{"compound": "CaAsN", "space_group": "#11", "method": "DFT-r2SCAN", "G [GPa]": 36.6, "elastic modulus [GPa]": 92.9, "Poisson ratio (ν)": 0.27, "ρ [g cm⁻³]": 3.89, "modulus of hydrostatic compression [GPa]": 65.8, "universal anisotropic index": 0.34}
{"compound": "Th₇Co₃", "space_group": "#186", "method": "DFT-r2SCAN", "G [GPa]": 22.8, "elastic modulus [GPa]": 62.0, "Poisson ratio (ν)": 0.36, "ρ [g cm⁻³]": 11.8, "modulus of hydrostatic compression [GPa]": 73.7, "universal anisotropic index": 0.14}
{"compound": "Ca2GeS4", "space_group": "Ama2", "experiment": "Ca2GeS4 (orthorhombic, Pnma): density 2.66 g/cm³ (calculated from X-ray cell)", "method": "DFT-r2SCAN", "G [GPa]": 19.3, "elastic modulus [GPa]": 50.0, "Poisson ratio (ν)": 0.29, "ρ [g cm⁻³]": 2.87, "modulus of hydrostatic compression [GPa]": 39.8, "universal anisotropic index": 0.36}
{"compound": "Mg₂IrAl₃", "space_group": "#194", "method": "DFT-r2SCAN", "G [GPa]": 60.6, "elastic modulus [GPa]": 153, "Poisson ratio (ν)": 0.26, "ρ [g cm⁻³]": 5.36, "modulus of hydrostatic compression [GPa]": 107, "universal anisotropic index": 0.14}
{"compound": "Sc2CoRu", "space_group": "P4/mmm", "method": "DFT-r2SCAN", "G [GPa]": 60.9, "elastic modulus [GPa]": 156, "Poisson ratio (ν)": 0.28, "ρ [g cm⁻³]": 6.49, "modulus of hydrostatic compression [GPa]": 119, "universal anisotropic index": 0.29}
{"compound": "In₆SbO₁₂", "space_group": "#148", "method": "DFT-r2SCAN", "G [GPa]": 46.1, "elastic modulus [GPa]": 127, "Poisson ratio (ν)": 0.38, "ρ [g cm⁻³]": 7.13, "modulus of hydrostatic compression [GPa]": 172, "universal anisotropic index": 0.29}
{"compound": "BaZn2(PO4)2", "space_group": "P21/c", "method": "DFT-r2SCAN", "G [GPa]": 23.5, "elastic modulus [GPa]": 62.5, "Poisson ratio (ν)": 0.33, "ρ [g cm⁻³]": 3.96, "modulus of hydrostatic compression [GPa]": 60.8, "universal anisotropic index": 0.84}
{"compound": "V₂Co₂Pt", "space_group": "#127", "method": "DFT-r2SCAN", "G [GPa]": 117, "elastic modulus [GPa]": 301, "Poisson ratio (ν)": 0.29, "ρ [g cm⁻³]": 11.3, "modulus of hydrostatic compression [GPa]": 236, "universal anisotropic index": 0.03}
{"compound": "Ca2Mg5Au3", "space_group": "Cmc21", "method": "DFT-r2SCAN", "G [GPa]": 19.7, "elastic modulus [GPa]": 52.7, "Poisson ratio (ν)": 0.34, "ρ [g cm⁻³]": 5.85, "modulus of hydrostatic compression [GPa]": 53.0, "universal anisotropic index": 0.98}
{"compound": "LiBrO4·H2O", "space_group": "C2/c", "method": "DFT-r2SCAN", "G [GPa]": 17.2, "elastic modulus [GPa]": 42.9, "Poisson ratio (ν)": 0.24, "ρ [g cm⁻³]": 2.86, "modulus of hydrostatic compression [GPa]": 27.4, "universal anisotropic index": 0.15}
{"compound": "TiNiSb", "space_group": "F-43m", "method": "DFT-r2SCAN", "G [GPa]": 65.6, "elastic modulus [GPa]": 169, "Poisson ratio (ν)": 0.29, "ρ [g cm⁻³]": 7.32, "modulus of hydrostatic compression [GPa]": 132, "universal anisotropic index": 0.00}
{"compound": "BaZn₂Si₂", "space_group": "#139", "method": "DFT-r2SCAN", "G [GPa]": 50.0, "elastic modulus [GPa]": 120, "Poisson ratio (ν)": 0.20, "ρ [g cm⁻³]": 5.27, "modulus of hydrostatic compression [GPa]": 67.7, "universal anisotropic index": 0.20}
{"compound": "Ca3Cu2Al7", "space_group": "R-3m", "method": "DFT-r2SCAN", "G [GPa]": 52.7, "elastic modulus [GPa]": 127, "Poisson ratio (ν)": 0.21, "ρ [g cm⁻³]": 3.17, "modulus of hydrostatic compression [GPa]": 71.7, "universal anisotropic index": 0.05}
{"compound": "SmRu2Si2", "space_group": "I4/mmm", "method": "DFT-r2SCAN", "G [GPa]": 88.0, "elastic modulus [GPa]": 221, "Poisson ratio (ν)": 0.26, "ρ [g cm⁻³]": 8.01, "modulus of hydrostatic compression [GPa]": 149, "universal anisotropic index": 0.23}
{"compound": "PdCuAu", "space_group": "#107", "method": "DFT-r2SCAN", "G [GPa]": 40.3, "elastic modulus [GPa]": 112, "Poisson ratio (ν)": 0.39, "ρ [g cm⁻³]": 13.9, "modulus of hydrostatic compression [GPa]": 168, "universal anisotropic index": 5.3}
{"compound": "ScTi₂Al₅", "space_group": "#139", "method": "DFT-r2SCAN", "G [GPa]": 80.9, "elastic modulus [GPa]": 193, "Poisson ratio (ν)": 0.19, "ρ [g cm⁻³]": 3.44, "modulus of hydrostatic compression [GPa]": 104, "universal anisotropic index": 0.14}
{"compound": "Ca₃InAs₂N", "space_group": "#71", "method": "DFT-r2SCAN", "G [GPa]": 42.3, "elastic modulus [GPa]": 104, "Poisson ratio (ν)": 0.23, "ρ [g cm⁻³]": 4.30, "modulus of hydrostatic compression [GPa]": 65.7, "universal anisotropic index": 0.40}
{"compound": "Ti2CoIr9", "space_group": "P4/mmm", "method": "DFT-r2SCAN", "G [GPa]": 180, "elastic modulus [GPa]": 455, "Poisson ratio (ν)": 0.26, "ρ [g cm⁻³]": 18.6, "modulus of hydrostatic compression [GPa]": 320, "universal anisotropic index": 0.64}
{"compound": "Ba3MnSn2O9", "space_group": "P-3m1", "method": "r2SCAN+U", "G [GPa]": 107, "elastic modulus [GPa]": 262, "Poisson ratio (ν)": 0.23, "ρ [g cm⁻³]": 7.04, "modulus of hydrostatic compression [GPa]": 160, "universal anisotropic index": 0.02}
{"compound": "InGaSnO₅", "space_group": "#10", "method": "DFT-r2SCAN", "G [GPa]": 64.5, "elastic modulus [GPa]": 170, "Poisson ratio (ν)": 0.32, "ρ [g cm⁻³]": 6.20, "modulus of hydrostatic compression [GPa]": 151, "universal anisotropic index": 0.73}
{"compound": "V3CoN", "space_group": "Cmcm", "method": "DFT-r2SCAN", "G [GPa]": 111, "elastic modulus [GPa]": 288, "Poisson ratio (ν)": 0.30, "ρ [g cm⁻³]": 6.78, "modulus of hydrostatic compression [GPa]": 237, "universal anisotropic index": 0.25}
{"compound": "C₁₀H₈F₃LiN₄O", "space_group": "#2", "method": "r2SCAN+rVV10", "G [GPa]": 5.6, "elastic modulus [GPa]": 15.0, "Poisson ratio (ν)": 0.33, "ρ [g cm⁻³]": 1.60, "modulus of hydrostatic compression [GPa]": 13.4, "universal anisotropic index": 4.9}
{"compound": "Cr₂(PO₄)(P₂O₇)", "space_group": "#15", "method": "r2SCAN+U", "G [GPa]": 56.0, "elastic modulus [GPa]": 139, "Poisson ratio (ν)": 0.24, "ρ [g cm⁻³]": 3.24, "modulus of hydrostatic compression [GPa]": 88.5, "universal anisotropic index": 0.76}
{"compound": "Mg₄IrAu₂", "space_group": "#166", "method": "DFT-r2SCAN", "G [GPa]": 38.9, "elastic modulus [GPa]": 101, "Poisson ratio (ν)": 0.31, "ρ [g cm⁻³]": 8.90, "modulus of hydrostatic compression [GPa]": 86.9, "universal anisotropic index": 0.13}
{"compound": "CaPt₂B", "space_group": "#180", "method": "DFT-r2SCAN", "G [GPa]": 44.7, "elastic modulus [GPa]": 122, "Poisson ratio (ν)": 0.36, "ρ [g cm⁻³]": 11.3, "modulus of hydrostatic compression [GPa]": 145, "universal anisotropic index": 0.11}
{"compound": "Hf₃ZrSb₂P₂", "space_group": "#156", "method": "DFT-r2SCAN", "G [GPa]": 75.3, "elastic modulus [GPa]": 188, "Poisson ratio (ν)": 0.25, "ρ [g cm⁻³]": 9.33, "modulus of hydrostatic compression [GPa]": 126, "universal anisotropic index": 0.74}
{"compound": "Ca₂Cu₄Si₃P", "space_group": "#99", "method": "DFT-r2SCAN", "G [GPa]": 65.4, "elastic modulus [GPa]": 162, "Poisson ratio (ν)": 0.23, "ρ [g cm⁻³]": 4.72, "modulus of hydrostatic compression [GPa]": 101, "universal anisotropic index": 0.15}
{"compound": "Mg2VO4", "space_group": "I41/amd", "experiment": "Mg2VO4 (spinel, Fd-3m): density 3.66 g/cm³ (X-ray density)", "method": "r2SCAN+U", "G [GPa]": 53.7, "elastic modulus [GPa]": 146, "Poisson ratio (ν)": 0.36, "ρ [g cm⁻³]": 3.76, "modulus of hydrostatic compression [GPa]": 169, "universal anisotropic index": 9.4}
{"compound": "BaMgAu₂Al", "space_group": "#119", "method": "DFT-r2SCAN", "G [GPa]": 15.5, "elastic modulus [GPa]": 42.4, "Poisson ratio (ν)": 0.37, "ρ [g cm⁻³]": 8.03, "modulus of hydrostatic compression [GPa]": 52.4, "universal anisotropic index": 1.5}
{"compound": "Sn₂BiAs", "space_group": "#166", "method": "r2SCAN+rVV10", "G [GPa]": 24.5, "elastic modulus [GPa]": 65.0, "Poisson ratio (ν)": 0.33, "ρ [g cm⁻³]": 7.98, "modulus of hydrostatic compression [GPa]": 62.4, "universal anisotropic index": 3.6}
{"compound": "Hf5MoN6", "space_group": "C2/m", "method": "DFT-r2SCAN", "G [GPa]": 148, "elastic modulus [GPa]": 379, "Poisson ratio (ν)": 0.28, "ρ [g cm⁻³]": 13, "modulus of hydrostatic compression [GPa]": 284, "universal anisotropic index": 0.87}
{"compound": "Au₅Zn", "space_group": "#65", "method": "DFT-r2SCAN", "G [GPa]": 19.0, "elastic modulus [GPa]": 54.6, "Poisson ratio (ν)": 0.44, "ρ [g cm⁻³]": 17.1, "modulus of hydrostatic compression [GPa]": 147, "universal anisotropic index": 1.3}